First-principles data

At the HSE06 level, a sheet of Ti2MnTe6 (C2/m) (1 layer) shows a work function of 4.92 eV. According to OFR2, neutral antisite aluminum on the gold sublattice (next to 4 Al and 8 Pd) in AlAu3Pd4 (I4/mmm) (32 atoms/cell) has a DOS within ~0.4 eV of E_F of 0.294 states/eV per atom. According to r²SCAN, InGa6P3Sb4 (Cm) has a unit cell dimension a of 7.229 Å, a b-axis lattice constant of 4.173 Å and a c lattice constant of 24.13 Å. According to PBEsol, sulfur-site iodine in InSc4S2 (P21/m) (site fraction 1/8) has a DOS within ~0.4 eV of E_F of 0.665 states/eV per atom. At the r2SCAN+D3(BJ)-ATM level, the neutral chlorine vacancy in AlSCl (P21/m) (48-atom simulation cell, with respect to the elemental phases) shows an E_f of 3.82 eV. At the r2SCAN+rVV10 level, Li2H8AsPC2O6 (P21) shows a volume per atom of 10.0 Å^3/atom. According to HSE06, the (110) surface of Mg3PtPd (Cmcm) (8.8 Å film) has a computed energy band gap of 0.00 eV. At the PBEsol+DMFT level, Co3Ir3Cu2Al6 (Pm) shows a largest paramagnetic-state d-shell local moment at long times of 0.803 Bohr magnetons, a largest instantaneous d-electron local moment of 1.646 Bohr magnetons and a mass enhancement factor of 1.529. According to PBEsol, AgKO2 (P2/m) has a Hill-averaged shear modulus G_H of 22.18 GPa, a Hill Young's modulus E_H of 58.16 GPa, a ν_H of 0.311, an aggregate compressional wave velocity V_P of 4.115 km/s, a shear sound speed (polycrystalline) of 2.155 km/s and an elastic Debye temperature θ_D of 287.5 K. At the BLYP level, a neutral carbon interstitial defect in Rh2FeS4 (I41/amd) (28-atom simulation cell, with respect to the elemental phases) (remark: doubtful: it includes the strain energy of another functional's geometry) shows an E_f of 2.96 eV. According to r2SCAN+rVV10, potassium-site rubidium in KFrCl2 (R-3m) (site fraction 1/7) has a substitution energy E_sub of -0.01 eV. According to r²SCAN, a (100) slab of Co2La2Mg (P4/mbm) (slab thickness = 10.9 Å) has a work function of 2.12 eV. At the HISS level, BiY6Mg5 (Immm) shows a DOS within ~0.4 eV of E_F of 0.586 states/eV per atom. According to LDA, CuCr4AlSe8 (F-43m) has a largest single-site spin moment (m_max) of 2.766 Bohr magnetons. According to HISS+SOC, a (110) slab of In3As2Sb (Cmc21) (slab thickness = 8.6 Å) has a computed energy band gap of 1.71 eV. At the r2SCAN+SOC level, the neutral tin vacancy (site 1 of 3) in ordered Sn0.1875Ge0.8125 (Cm) (48 atoms/cell) shows a DOS within ~0.4 eV of E_F of 0.141 states/eV per atom.